{"compound": "adatom of hydrogen on the ZrSi₂(021) surface terminated by silicon atoms", "system": "axes c < a < b, the most weakly bound atom of an adsorbed layer of 9.8 H atoms/nm² (6 per cell), with the others left on the surface, most stable site", "method": "rev-vdW-DF2", "H height above the topmost atoms of the clean surface [Å]": 1.72, "nearest H–Si separation [Å]": 1.51, "distance between H and its nearest H neighbour in the adsorbed layer [Å]": 2.33, "Bader effective charge of H [e]": -0.58}
{"compound": "transition-state structure for H diffusing into the Ru(10-11) slab", "system": "15.1 H/nm² (10/cell), weakest-bound adatom, surface ↔ subsurface (≤ 2.15 Å deep), most stable site of each, rest on the surface", "method": "rev-vdW-DF2", "remark": "the saddle leads to a state with another adatom moved", "H height above the topmost atoms of the clean surface [Å]": -0.11, "nearest H–Ru separation [Å]": 1.64, "distance from the H atom to its nearest H neighbor [Å]": 2.07, "distance between H and its nearest H neighbour in the adsorbed layer [Å]": 2.07, "Bader effective charge of H [e]": -0.23}
{"compound": "subsurface interstitial H under the Si-terminated C49-TiSi2(021) surface", "system": "axes a < c < b, the most weakly bound atom of an adsorbed layer of 9.8 H atoms/nm² (8 per cell), with the others left on the surface, most stable site 2.37 to 4.73 Å deep", "method": "rev-vdW-DF2", "remark": "the real surface would probably be partly covered by its own adatoms; metastable, as a structure with another adatom moved lies lower", "H height above the topmost atoms of the clean surface [Å]": -3.81, "nearest H–Si separation [Å]": 1.75, "nearest H–Ti separation [Å]": 1.91, "distance between H and its nearest H neighbour in the adsorbed layer [Å]": 4.23, "Bader effective charge of H [e]": -0.61}
{"compound": "the transition state for diffusion of H into the Al/Ru-terminated RuAl(110) surface", "system": "1.3 H atoms/nm², between its most stable site up to 2.15 Å deep and that 2.15 to 4.3 Å deep", "method": "rev-vdW-DF2", "H height above the topmost atoms of the clean surface [Å]": -2.93, "nearest H–Ru separation [Å]": 1.70, "nearest H–Al separation [Å]": 1.77, "Bader effective charge of H [e]": -0.54}